According to PBE, cubic perovskite RbZnF3 [Pm-3m] (+0.5% biaxial strain in the (111) plane) (remark: doubtful) has a hole mass (harmonic mean over directions) of 1.174 m_e. At the RPBE level, orthorhombic Ta<sub>2</sub>O<sub>5</sub> [No. 25] ((001) biaxial strain, ε = -1%) shows a hole mass (harmonic mean over directions) of 1.888 m_e. According to LDA, WSSe [P-6m2] (+1% biaxial strain in the (0001) plane) has a hole mass (harmonic mean over directions) of 0.675 m_e. At the GLLB-SC level, Li2ZnSnSe4 [I-4] (+2% biaxial strain in the (001) plane, other dimensions held) shows a hole mass (harmonic mean over directions) of 0.527 m_e. According to LDA, tetragonal K<sub>3</sub>TaO<sub>8</sub> [No. 121] has a hole mass (harmonic mean over directions) of 3.569 m_e. According to PBE, orthorhombic ZnSiN2 [Pna21] (+3% uniaxial strain along [010]) has a hole mass (harmonic mean over directions) of 1.112 m_e, an energy relative to the unstrained cell of 7.785 meV/atom and a uniaxial stress, positive in tension of 7.869 GPa. According to PBE+D4, tetragonal Na<sub>6</sub>O<sub>2</sub>BrI [No. 123] has a hole mass (harmonic mean over directions) of 1.347 m_e. According to PBE, orthorhombic Hf<sub>3</sub>TiO<sub>8</sub> [No. 71] has a hole mass (harmonic mean over directions) of 1.946 m_e. According to r²SCAN, orthorhombic InI [No. 63] (uniaxial strain ∥ [010]: +1.6%) has a hole mass (harmonic mean over directions) of 0.282 m_e, an energy relative to the unstrained cell of 0.660 meV/atom and a uniaxial stress, positive in tension of 0.362 GPa. At the revPBE level, SiGe3O8 [P3m1] shows a hole mass (harmonic mean over directions) of 2.147 m_e. According to r²SCAN, trigonal Al<sub>6</sub>PAs<sub>3</sub>Sb<sub>2</sub> [No. 156] has a hole mass (harmonic mean over directions) of 0.286 m_e. At the PBEsol level, monoclinic Rb<sub>2</sub>MoO<sub>4</sub> (uniaxial strain ∥ [100]: +0.75%) shows a hole mass (harmonic mean over directions) of 3.657 m_e, an energy relative to the unstrained cell of 0.078 meV/atom and a uniaxial stress, positive in tension of 0.298 GPa.